DFT results

Calculations on ThNiSi (I41md) with r²SCAN+rVV10, from the optical spectrum yield an intraband plasma energy ħω_p of 2.99 eV.
Calculations on the Li-Mg-In compound Li$_2$Mg$_2$In (R$\bar{3}$m) with r²SCAN, from the optical spectrum yield an intraband plasma energy ħω_p of 5.53 eV.
Calculations on the Sr-Pt-Ga compound SrPt$_2$Ga$_2$ (I4/mmm) with r²SCAN, from the optical spectrum yield an intraband plasma energy ħω_p of 6.09 eV.
With r²SCAN, from the optical spectrum, we obtain for the Sc-Au-Al compound ScAu$_2$Al (Fm$\bar{3}$m) an intraband plasma energy ħω_p of 6.25 eV.
With PBE, from the optical spectrum, we obtain for LiBa2Bi3 (I4mm) (wavelength: 1064, thickness: 10) an intraband plasma energy ħω_p of 4.37 eV.
Calculations on YCuAs2 (P4/nmm) with r²SCAN, from the optical spectrum yield an intraband plasma energy ħω_p of 5.31 eV.
Calculations on Th$_2$CSb (R$\bar{3}$m) with r²SCAN, from the optical spectrum yield an intraband plasma energy ħω_p of 3.05 eV.
Calculations on B2 TlCa (wavelength: 633, thickness: 10) with r²SCAN+rVV10, from the optical spectrum yield an intraband plasma energy ħω_p of 6.73 eV.
With r²SCAN, from the optical spectrum, we obtain for the Sr-Pd-Cd compound Sr$_2$Pd$_2$Cd (Immm) an intraband plasma energy ħω_p of 4.67 eV.
Calculations on the Ca-Mg-In compound CaMgIn (Pnma) with r²SCAN, from the optical spectrum yield an intraband plasma energy ħω_p of 3.48 eV.
Calculations on yttrium silicide (Y$_3$Si$_2$) (P4/mbm) (wavelength: 633, thickness: 10) with PBE, from the optical spectrum yield an intraband plasma energy ħω_p of 2.58 eV.
Calculations on calcium scandium sulfide (Ca$_2$ScS$_3$) (P$\bar{3}$m1) with r²SCAN, from the optical spectrum yield an intraband plasma energy ħω_p of 3.10 eV.
With r²SCAN, from the optical spectrum, we obtain for the Cd-In compound CdIn$_2$ (I4/mmm) an intraband plasma energy ħω_p of 10.20 eV.
With r²SCAN+rVV10, from the optical spectrum, we obtain for titanium telluride (TiTe) (P6$_3$/mmc) an intraband plasma energy ħω_p of 1.67 eV.
Calculations on half-Heusler AuLiSb (wavelength: 633, thickness: 10) with PBE, from the optical spectrum yield an intraband plasma energy ħω_p of 6.00 eV.
With r²SCAN+rVV10, from the optical spectrum, we obtain for 4Hb-TaS2 (P63/mmc) (wavelength: 633, thickness: 10) an intraband plasma energy ħω_p of 3.52 eV.